First-principles data

| Crystal | System | Functional | Remark | d$_{min}$(Hf_molecule–F_surface) [Å] | Precursor Hf height above the top non-hydrogen atom of the undisturbed layer [Å] | Bader charge of the adsorbate [e] |
|---|---|---|---|---|---|---|
| a-Al$_{2}$O$_{3}$ with 7.2 F/nm² | HfCl4 adsorbed on a full inhibitor layer of aniline (bound by aniline → aniline*; 0.9 per nm²), 1.11 nm² supercell | r2SCAN+rVV10 | one patch of a glass that a learned potential made; the slab has a lower form | 2.21 | 0.6 | -0.04 |